DFT results

When CsRu2As2 [I4/mmm] is calculated with GGA-PBE, the volume is 25 Å³/atom.
When the (110) GaP substrate covered with 2 atomic planes of AlP followed by Ag is calculated with PBE, the energy barrier for electrons is 1.75 eV, the log10 of the density of states at midgap is 13.49 per eV and cm², the work of separation per unit area is 1.43 J/m² and the Schottky pinning parameter S is 0.11.
We ran r²SCAN on the (110) face of Ca2PtAu [Fm-3m] and found that its γ_surf is 0.8 J/m².
We ran r²SCAN on BaRh2B2H [I4/mmm] and found that its volume is 14 Å³/atom.